Q: What does WC give for Cu₂CdSnTe₂S₂ (Fmm2) (remark: doubtful: it includes the strain energy of another functional's geometry)?
A: The E_mix (ref. Cu₂CdSnTe₄ and Cu₂CdSnS₄, both I4̄2m) is 42.97 meV per atom.